Calculations on V_O + Cl near the interface of a-HfO2 on a-InGaZnO4 (0.0 Å from interface 1 on the amorphous HfO2 side) with HSE (remark: one site in one model) yield a total spin moment in charge state +1 of 0.00 Bohr magnetons, a nearest-neighbor distance of the Cl atom, to Zn, charge state +1 of 2.436 Å and an IAO atomic charge of Cl for the defect in charge state +1 of -0.38 e.
Calculations on a fluorine-site vacancy (VF) in cubic CaF2 (Fm-3m) (total spin moment of 0 μB in the +1 charge state and 1 μB in the 0 charge state) with r²SCAN (remark: from an extrapolated curve; such barriers missed their lab check, and real ones can be far lower) yield a classical barrier to electron trapping by the defect in charge state +1, from configuration-coordinate curves of 0.01 eV and a ΔEb for e⁻ capture (Marcus), initial charge state +1 of 0.01 eV.
With ωB97M-V/SMD//B3LYP-D4, we obtain for the aqueous cleavage of the Si-O bond of Si(OSiH3)2(OCH3)-OSiH3 (a cluster model of SiO2) by H3PO4 (3 further explicit waters, etchant at 1 mol/L, associative path) (remark: this method missed its lab check) a ΔG of the reactant complex vs. separated reactants (25 °C) of 23.4 kJ/mol, a first transition-state free energy referenced to the reactants at infinite separation (silicon–oxygen bond formation, 25 °C) of 57.4 kJ/mol, a Gibbs free energy of the first intermediate (adduct) relative to the separated reactants at 25 °C of 53.2 kJ/mol, a ΔG(separated reactants → TS2) at 25 °C (H transfer) of 71.8 kJ/mol, a G_rel of intermediate 2 (adduct, 25 °C, reference: reactants at infinite separation) of 67.4 kJ/mol and a relative Gibbs energy of intermediate 3 (adduct, 25 °C, separated reactants = 0) of 71.2 kJ/mol.
Calculations on a Ga atom (bonded to 4 O; 3.27 Å from the defect) at interstitial H (charge -1; as H on metal; nearest metals In at 1.9 Å, In at 1.9 Å, Ga at 3.2 Å, Ga at 3.3 Å and Ga at 3.3 Å) in non-crystalline In–Ga–Zn oxide with [In]:[Ga]:[Zn] = 3:1:1 with LAK on r2SCAN geometries (remark: such values missed their lab check; a learned potential made the glass; usually not the lowest form at this charge; the sign means little, as η is near 1) yield a ⁷¹Ga C_Q of 22.3 MHz.
Calculations on a surface W atom (bonded to H and 10 W; level with the adsorbate-free surface's top heavy atom) beside intact adsorbed ZnEt2 on clean (110) surface of tungsten (adsorption density 0.88 nm⁻²) with PBEsol ΔSCF on r2SCAN+rVV10 geometries (remark: its lab check passed, but had no case like this; at best metastable, as a reacted form is lower) yield a W 4f7/2 core-level binding energy relative to EF (calibrated against one experimental peak) of 31.21 eV and a W 4f7/2 binding energy shift relative to the substrate peak of -0.19 eV.
Calculations on an extra K atom in amorphous Ta4N5 (relaxed from the largest voids, mean over sites) with PBEsol on r2SCAN geometries (remark: not checked against measurements; a learned potential made the glass; an estimate, as the glass settled further at some sites) yield an E_sol vs. bulk K of 0.47 eV.
With optB88-vdW//rev-vdW-DF2, we obtain for the elementary step CHOH* → CH* + OH* over Al/Cu-terminated CuAl2(101) (θ phase) (remark: the same calculation in rev-vdW-DF2 missed its lab check) an activation barrier relative to the adsorbed reactant of 0.33 eV.
With LAK ΔSCF on r2SCAN geometries, we obtain for an O atom (bonded to 2 Zr at 1.99 to 2.15 Å and 1 Ti at 2.09 Å; 3.0 Å from the defect's centre; 1.9 Å into the orthorhombic Hf0.5Zr0.5O2 from the electrode's outer plane that the polarization points towards) at interstitial H (1.8 Å into the orthorhombic Hf0.5Zr0.5O2 from the electrode's outer plane that the polarization points towards) in a stack of TiN(111)/orthorhombic Hf0.5Zr0.5O2/TiN(111) stack (remark: atoms' shifts narrowly missed their lab check; one small model of the interface; the stack's own moments are left out; the shift's zero is unsure by a few tenths of an eV) an O 1s BE shift with respect to the mean pristine orthorhombic Hf0.5Zr0.5O2 line between 3 and 5.5 Å from the metal of -1.03 eV.
With r²SCAN, we obtain for an excess fluorine atom in a-Ta4N (most stable site in one supercell, with Ta atoms at 2.06, 2.16 and 2.19 Å) (remark: a most stable site has a host atom moved to another place, and a lower one may have been missed; a learned potential made the glass) an ω_min of the three F vibrational modes in the frozen-host approximation of 134 cm^-1, an intermediate of the three vibrational eigenfrequencies of the F atom in a static host of 350 cm^-1 and a fluorine vibrational wavenumber in the fixed host (highest of three modes) of 505 cm^-1.
Calculations on H out-diffusion at the stepped Rh(211) surface (adsorbate density 15.5 H nm⁻² (11/cell), subsurface-to-surface path of the weakest-bound atom between its lowest-energy sites, initial depth up to 2.15 Å, remaining adsorbates on the surface) with rev-vdW-DF2 (remark: not checked against measurements) yield an energy barrier for the entire pathway, neglecting zero-point vibrational energy of 0.14 eV, a ZPE correction to the activation energy of 0.07 eV and a ν0(300 °C) of 6.5e+12 s⁻¹.
With ωB97M-V/SMD//B3LYP-D4 with 12 explicit outer waters plus a DLPNO-CCSD(T) correction found without them, we obtain for the inner-sphere complexation of [Pt(H2O)4]²⁺ with Br⁻ in water to give [PtBr(H2O)3]⁺ and H2O (remark: the same calculation in ωB97M-V/SMD missed its lab check; the method's mean absolute error on like measurements is 2.3 log units) a log10 of the complex formation constant at 25 °C of 6.6.
Calculations on Ir on Al's site in alpha-Al2O3 (R-3c) (neutral) with r2SCAN + T-matrix (remark: not checked against measurements) yield a lowest phonon scattering resonance frequency (sharp or broad) from phase-shift analysis of 4.7 THz.
With rev-vdW-DF2, we obtain for the transition state for diffusion of Cl into the Al-terminated γ-TiAl(110) surface (indices of the four-atom cell, 1.5 Cl atoms/nm², between its most stable site on the surface and that up to 2.15 Å deep) (remark: the saddle leads to a state with a displaced host atom) a lower transverse-mode frequency of chlorine in the rigid-lattice approximation of 184 cm^-1 and an upper transverse-mode frequency of chlorine in the rigid-lattice approximation of 328 cm^-1.
Calculations on the band of the bend of CH bonded to two C and O (mixed with the umbrella of CH3 bonded to C; 2 modes per cell) at the reacting site before the step O-AlMe(OiPr)* + H2O → O-Al(OH)(OiPr)* + CH4 (earlier: AlMe2(OiPr) monomer binds at O-H and loses Me as CH4) on amorphous InGaZnO4 surface with 6.9 OH groups per nm² (A_cell = 1.2 nm²) with r2SCAN+rVV10 (remark: such values missed their lab check in r2SCAN+rVV10; one small patch, and a learned potential made the glass) yield a minimum harmonic wavenumber among the band's modes of 1357 cm^-1 and an ω_harm (highest mode of the band) of 1375 cm^-1.
With r²SCAN, we obtain for an O atom (bonded to 4 Zn at 1.96 to 2.03 Å) (the lower in coupling of 2 such) in amorphous GaZnO_x (Ga/Zn = 1/5) (sample 3, generated by quenching, no defect introduced) (remark: such values missed their lab check; a learned potential made the glass) a nuclear quadrupole coupling constant C_Q of ¹⁷O of -1.17 MHz and a quadrupolar asymmetry of 0.61.
With LDA, we obtain for a bilayer of GaSe-type Ga2SeTe (Se-Ga-Ga-Te from the bottom) on GaSe-type Ga2SeTe (Te-Ga-Ga-Se from the bottom) sliding from AbbA BaaB to AbbA CbbC stacking (atomic planes listed from the bottom, A/B/C for anions and a/b/c for cations) (remark: not checked against measurements; the LDA lacks long-range dispersion) an interlayer binding energy (in AbbA CbbC stacking) of 10.28 meV/Å².
Calculations on Si2H6* dissociation to 2 SiH3* on Mo3Si(110) (Si-terminated) with a preadsorbed CO coverage of 3.0 nm⁻² (lateral cell area: 1.35 nm²) with RPBE//rev-vdW-DF2 yield an activation barrier for the back reaction starting from separately adsorbed products of 0.85 eV and an apparent activation energy relative to the gas-phase reactant of -0.63 eV.
Calculations on H_i defect in amorphous In-Ti oxide, cation ratio In:Ti = 5:1 (number of atoms: 155, sample index: 4) with HISS (remark: a learned potential made the glass; the activation energy is too high, to judge by measurements on In-Ga-Zn oxides) yield an Em (long-range, from the deepest site), q = +1 of 1.14 eV.
With r2SCAN+rVV10, we obtain for the polar Pca2₁ phase of ZrO2 with 6.25 cat.% Mg and compensating vacancies on 3.12% of O sites (polar-phase (111) in-plane lattice, ε∥ = 0%, this phase in its lowest-energy epitaxial orientation, single quasirandom Zr30Mg2O62 supercell) a V per cation of 33.68 Å3 and a (σxx + σyy)/2 with z along the plane normal, tensile positive of -1.2 GPa.
Calculations on SiH2I2* → SiH2I* + I* on Ru/Si-terminated CsCl-type RuSi(110) with 7.2 Cl/nm² preadsorbed (lateral cell area: 0.97 nm²) with r2SCAN+rVV10//rev-vdW-DF2 (remark: the same calculation in rev-vdW-DF2 missed its lab check on clean surfaces' barriers; the layer rearranges into a higher form than its reference, and a lower one may exist; the surface itself rearranges; only an estimate, as no saddle converged) yield an activation barrier for the back reaction starting from separately adsorbed products of 0.95 eV.
With r²SCAN, we obtain for a Zn atom (bonded to 4 O at 1.93 to 2.00 Å) in amorphous InZnO_x (In/Zn = 1/5) (sample 4, generated by quenching, no defect introduced) (remark: such values missed their lab check; a learned potential made the glass; the sign means little, as η is near 1) a QCC C_Q for Zn-67 of -16.5 MHz and a quadrupolar asymmetry of 0.91.
Calculations on a Zn atom (bonded to 5 O; 3.86 Å from the defect) at an O vacancy (charge +2; the missing O was bonded to 3 Ga; nearest metals Ga at 2.0 Å, Ga at 2.2 Å, Ga at 2.2 Å, Ga at 3.1 Å and Ga at 3.6 Å) in amorphous GaZnO_x (Ga/Zn = 5/1) with LAK on r2SCAN geometries (remark: such values missed their lab check; a learned potential made the glass) yield a QCC C_Q for Zn-67 of -11.9 MHz.
With DD-r2SCAN, we obtain for a pair made of phosphorus at the silicon position and an oxygen-site vacancy (PSi–VO) in zircon (ZrSiO4) (most stable geometry for each charge state) (remark: the spin is unsure; not checked against measurements) a lowest principal elastic dipole moment at charge -1 and EF = Ev (positive sign: defect expands the lattice) of -4.8 eV, an elastic dipole P_mid (intermediate eigenvalue, positive for outward expansion of the crystal), charge -1, EF = VBM of -0.8 eV and a largest eigenvalue of the defect force-dipole tensor at charge -1, with the Fermi level at the valence band edge (positive when the defect expands the lattice) of 1.8 eV.
With HSE06 ΔSCF on r2SCAN+rVV10 geometries, we obtain for a surface Hf atom (bonded to 5 O, and to C of the adsorbate; 0.8 Å below the adsorbate-free surface's top heavy atom) beside intact adsorbed AlMe3 on bare (001) surface of monoclinic HfO2 (adsorption density 0.95 nm⁻²) (remark: its lab check passed, but had no case like this; the surface is metastable, as it has a lower form; at best metastable, as a reacted form is lower; less sure for a transition metal in a compound) a Hf 4f7/2 binding energy shift relative to the substrate peak of 0.12 eV.
Calculations on gallium diffusing by the vacancy mechanism in trigonal Ta2C (P-3m1) (at a Ta lattice site with a paired Ta vacancy, rich limits bounded by the pure elements or by spontaneously forming vacancies, no competing compounds included) with r²SCAN (remark: this method missed its lab check; diffusion in real samples may be far faster) yield an activation energy of diffusion with equilibrium vacancies, Ta-rich of 8.35 eV and an activation energy of diffusion with equilibrium vacancies, C-rich of 7.26 eV.
Calculations on an O atom (bonded to 2 In and 1 Ga at 1.90 to 2.10 Å) in non-crystalline In–Ga–Zn oxide with [In]:[Ga]:[Zn] = 2:1:3 (sample 6, generated by quenching, no defect introduced) with HSE06 on r2SCAN geometries (remark: such values missed their lab check; a learned potential made the glass) yield a nuclear quadrupole coupling constant C_Q of ¹⁷O of 5.40 MHz.
Calculations on the reaction N2H4(g) + H* → N2H3* + H2(g) (exchange with a surface group; the molecule's H atom bonds to the surface group's H atom, and the rest of the molecule stays on the surface) at a surface In atom on H-covered InN(0001) surface (0.75 ML H coverage, 1.30 nm² surface cell) with rev-vdW-DF2//r2SCAN+rVV10 (remark: not checked against measurements; other bonds change too) yield an Ea from the adsorbed state of 0.79 eV, a saddle-point energy relative to the separated reactants of -0.92 eV, a reverse barrier (from the adsorbed state) of 0.67 eV and an overall activation energy, largest rise from any state to a later one, with desorption included of 0.79 eV.
With rev-vdW-DF2, we obtain for the reaction SiH2I2* → SiHI2* + H* on Si-terminated tetragonal MoSi2(112) precovered with 2.4 (CH3)3CN per nm² (1.65 nm² cell) (remark: not checked against measurements) a ΔE_rxn (species adsorbed separately) of -1.01 eV.
Calculations on Sc(OH)F(H2O)–NHSc(OH)2(H2O) in aqueous solution (initial state, bond at the dash not yet attacked) with ωB97M-V/SMD//B3LYP-D4 yield a WBI of the Sc–N bond to the leaving group of 0.47, a central Sc atomic charge (IAO) of 1.50 e, a net atomic charge of the leaving N from IAO population analysis of -1.04 e, a HOMO energy of -10.675 eV and an E_LUMO (possibly a diffuse state) of 0.479 eV.
With RPBE-D3//r2SCAN+rVV10, we obtain for MoO2Cl2 adsorbed on hydroxylated monoclinic ZrO2(001), with 7.5 bridging OH per nm² (coverage 0.93 per nm², intact) (remark: not checked against measurements; partly dissociated, with a bond stretched by over 18%; distant slab atoms move, so it may depend on the cell's size) an adsorption energy (negative if bound) of -1.34 eV.
With PBEsol ΔSCF on r2SCAN+rVV10 geometries, we obtain for a surface Co atom (bonded to H and 9 Co, and to Si of the adsorbate; 0.1 Å above the adsorbate-free surface's top heavy atom; one of 4 alike) beside intact adsorbed Si2H6 on clean (0001) surface of cobalt (adsorption density 1.19 nm⁻²) (remark: its lab check passed, but had no case like this; partly dissociated, with a bond stretched by over 18%; its calibration, in a metal, may not carry over; at best metastable, as a reacted form is lower; about the mean of a spin-split line) a Co 2p3/2 core-level binding energy relative to EF (calibrated against one experimental peak) of 778.37 eV.
With ωB97X-D3(BJ), we obtain for gaseous GaCl2(iPr-amd)⁺ (doublet, cation of: dichloro(N,N'-diisopropylacetamidinato)gallium) a Hirshfeld atomic charge of Ga of 0.50 e, a q_Hirshfeld per Cl atom of -0.16 e, a Hirshfeld charge of the N,N'-diisopropylacetamidinate ligand of 0.83 e, a Hirshfeld ρs(Ga) of 0.02, a Hirshfeld spin population per Cl atom of 0.00 and a Hirshfeld spin population on the N,N'-diisopropylacetamidinato ligand of 0.98.